[transition-state theory on r2SCAN+rVV10] Co native oxide surface model: wurtzite CoO(0001), 5.7 OH/nm², all bridging, reaction O-[C6H11]* + HfCl4 → O-HfCl3* + [C6H11]Cl at a full inhibitor layer of 3-hexyne (bound by hexyne + H* → C6H11*; 2.8 per nm²), in-plane cell area 1.40 nm², pressure of the gas 10 Pa (remark: not checked against measurements; from a constrained structure, not a true saddle; with estimated vibrations): log10(ν / s⁻¹) of the reaction out of the adsorbed state at 250 °C = 11.7, log10(k/s⁻¹) from the adsorbed state at 250 °C = -14.9
[transition-state theory on r2SCAN+rVV10] amorphous HfO2 with 6.7 OH/nm², reaction Hf(NEtMe)4 → HfC12H32N4(H)* (in which the surface's O-H bond parts, with what it took from the surface in brackets; Hf(NEtMe)4 = tetrakis(ethylmethylamido)hafnium), in-plane cell area 1.19 nm², pressure of the gas 10 Pa (remark: this method missed its lab check on sticking probabilities; crowded by its periodic images; includes a rearrangement of the surface; one patch of a glass that a learned potential made; with estimated vibrations): log10(ν / s⁻¹) of the reaction out of the adsorbed state at 250 °C = 12.3, log10(k/s⁻¹) from the adsorbed state at 250 °C = 7.3
[transition-state theory on r2SCAN+rVV10] clean TiN(100) surface, reaction SiMe2(nOct)(NMe2) → C12H28NSi* + H* (by C-H scission, with the H going to the surface's N; SiMe2(nOct)(NMe2) = (dimethylamino)dimethyl(octyl)silane), in-plane cell area 1.78 nm², pressure of the gas 10 Pa (remark: this method missed its lab check on sticking probabilities; crowded by its periodic images; with estimated vibrations): log10(ν / s⁻¹) of the reaction out of the adsorbed state at 250 °C = 12.6, log10(k/s⁻¹) from the adsorbed state at 250 °C = 2.4
[transition-state theory on r2SCAN+rVV10] clean Ru(0001), reaction TiBr4 → TiBr3* + Br* at a full inhibitor layer of (dimethylamino)trimethylsilane (bound by SiMe3(NMe2) → SiC5H14N* + ½ H2; 1.9 per nm²), less one molecule per cell,, in-plane cell area 1.57 nm², pressure of the gas 10 Pa (remark: not checked against measurements; an unconfirmed saddle; the inhibitors move aside, over an unknown barrier; with estimated vibrations): log10(ν / s⁻¹) of the reaction out of the adsorbed state at 400 °C = 13.2, log10(k/s⁻¹) from the adsorbed state at 400 °C = 9.0